A neutral missing cobalt atom (VCo) in LuCo$_{3}$B$_{2}$ (space group #191) (36-atom cell, from the pure elements) was studied in HSE06 hybrid DFT (remark: doubtful: it includes the strain energy of another functional's geometry), where its defect formation energy equals 2.14 eV.
A neutral gallium-on-arsenic antisite defect (GaAs) (site 4 of 4) in In$_{3}$Ga$_{2}$PAs$_{4}$ (space group #8) (30-atom cell, from the pure elements) was studied in r²SCAN+D3(BJ) (remark: doubtful), where its defect formation energy equals 2.18 eV.
Within rMS-RPBEl, the neutral selenium self-interstitial (Se$_\text{i}$) in Mg$_{3}$Cd$_{3}$S$_{2}$Se$_{4}$ (space group #156) (36-atom cell, from the pure elements) (remark: doubtful: it includes the strain energy of another functional's geometry) is found to have a defect formation energy of 1.75 eV.
A neutral aluminum-on-platinum antisite defect (AlPt) in Ir$_{3}$PtAl$_{4}$ (space group #123) (32-atom cell, from the pure elements) was studied in r2SCAN meta-GGA, where its defect formation energy equals 2.23 eV.
Within r²SCAN+rVV10, a neutral lanthanum-on-calcium antisite defect (LaCa) in CaLaCo$_{4}$ (space group #216) (24-atom cell, from the pure elements) is found to have a defect formation energy of -0.55 eV.
Within r²SCAN+rVV10, a neutral missing scandium atom (VSc) (site 3 of 4) in Sc$_{8}$N$_{5}$ (space group #166) (52-atom cell, Sc-rich) is found to have a defect formation energy of 5.32 eV.
A neutral titanium-on-indium antisite defect (TiIn) in Ti$_{2}$WIn (space group #123) (32-atom cell, from the pure elements) was studied in r2SCAN meta-GGA, where its defect formation energy equals 1.23 eV.
Within TM, a neutral manganese-on-rubidium antisite defect (MnRb) in Rb$_{2}$Mn$_{3}$Se$_{4}$ (space group #72) (36-atom cell, from the pure elements) (remark: not the ground state; doubtful: it includes the strain energy of another functional's geometry) is found to have a defect formation energy of 2.53 eV.
A neutral missing oxygen atom (VO) (site 3 of 3) in Sr$_{2}$AlBiO$_{6}$ (space group #14) (40-atom cell, from the pure elements) was studied in r2SCAN meta-GGA, where its defect formation energy equals 2.12 eV.
A neutral Sn vacancy in Ba3SnS4 (space group Pmm2) (32-atom cell, from the pure elements) was studied in r²SCAN+SOC, where its defect formation energy equals 0.34 eV.
A neutral missing sulfur atom (VS) (site 1 of 6) in Cd$_{2}$Zn$_{5}$S$_{6}$Se (space group #160) (42-atom cell, from the pure elements) was studied in r²SCAN+D3(BJ), where its defect formation energy equals 4.31 eV.
Neutral hydrogen in an interstitial position (H$_\text{i}$) in Hf$_{3}$VC$_{2}$As$_{2}$ (space group #156) (32-atom cell, from the pure elements) was studied in HSE06 hybrid DFT (remark: doubtful: it includes the strain energy of another functional's geometry), where its defect formation energy equals 0.49 eV.
Within HSE06+D3(BJ), a neutral Se vacancy (site 2 of 2) in Pt3S2Se2Te2 (space group Cm) (36-atom cell, from the pure elements) (remark: doubtful: it includes the strain energy of another functional's geometry) is found to have a defect formation energy of 2.47 eV.
A neutral Hg-on-Zn antisite (next to 2 S and 2 Se) in Hg2Zn2S3Se (space group Pm) (32-atom cell, from the pure elements) was studied in MACE-MPA-0+D3(BJ) (machine-learned potential), where its defect formation energy equals 1.24 eV.
Within r2SCAN meta-GGA, neutral hydrogen in an interstitial position (H$_\text{i}$) in ZrNbN$_{2}$ (space group #186) (32-atom cell, from the pure elements) (remark: doubtful) is found to have a defect formation energy of 1.09 eV.
The neutral lanthanum self-interstitial (La$_\text{i}$) in LaZr$_{2}$Ga$_{2}$ (space group #139) (25-atom cell, from the pure elements) was studied in MACE-MPA-0 (machine-learned potential), where its defect formation energy equals 1.97 eV.